Calculated properties

TaW2MoSe8 in Pmm2 was studied in optB88-vdW, where its formation energy equals -0.63 eV/atom.
Within r2SCAN, Ti4S3SeTe4 in P3m1 (remark: doubtful: it includes the strain energy of another functional's geometry) is found to have a formation energy of -1.15 eV/atom.
TiPtS4 in P2/m was studied in PBE+D3(BJ), where its formation energy equals -0.85 eV/atom.
Sn2CGe in P-6m2 was studied in LDA, where its formation energy equals 1.44 eV/atom.
Sn2GeSi5 in Cmm2 was studied in PBEsol, where its formation energy equals 0.10 eV/atom.
Sn2CuAg5 in Pmm2 was studied in PET-OMat-S (machine-learned potential), where its formation energy equals 0.01 eV/atom.
Within r2SCAN, In3Sc2YN6 in Imm2 is found to have a formation energy of -0.97 eV/atom.
Sn2CuAg in P-3m1 was studied in PBE (remark: doubtful: it includes the strain energy of another functional's geometry), where its formation energy equals 0.03 eV/atom.
Within LDA, V2Ti2CN in I-4m2 is found to have a formation energy of -1.04 eV/atom.
Within PBE, Co7Si4 in P-6m2 is found to have a formation energy of -0.36 eV/atom.
Within PBEsol, AlGaIn3P5 in R3m is found to have a formation energy of -0.29 eV/atom.
Sn2AuNi in P-3m1 was studied in r2SCAN, where its formation energy equals -0.20 eV/atom.